Task: estimate the PBEsol on HSE06 geometries result for the (B_{Al}–Si_{Al}) defect complex in aluminum nitride AlN (charge 0, spin 1/2, about C1 symmetry, nucleus: Al with 4 N at 1.89 to 1.94 Å, 3.09 Å from the atom with the most spin).
Answer: quadrupole coupling eQVzz/h of ²⁷Al -2.27 MHz and net spin on the atom (in its Voronoi cell) 0.018 electrons